Computed values

r2SCAN on HSE06 geometries run on 3C-silicon carbide, substitutional Co on the Si site (Co_Si), 3C polytype, charge -2, spin 3/2, about Td symmetry, nucleus: Si with 4 C at 1.82 to 1.90 Å, 3.07 Å from the atom with the most spin, mean of 12 alike (remark: the isotropic part lacks core polarization) finished: isotropic ²⁹Si hyperfine coupling a = -1.79 MHz, axial ²⁹Si hyperfine coupling b (A∥ = a + 2b) = -0.22 MHz
PBEsol on HSE06 geometries run on silicon-I, complex of a substitutional Te atom and a substitutional Sb atom (Te_Si–Sb_Si), charge 0, spin 1/2, about C3v symmetry, nucleus: Si with 4 Si at 2.36 Å, 4.46 Å from the atom with the most spin, mean of 3 alike (remark: the cell is far too small for this state; the isotropic part lacks core polarization) finished: isotropic ²⁹Si hyperfine coupling a = -24.1 MHz, axial ²⁹Si hyperfine coupling b (A∥ = a + 2b) = 0.09 MHz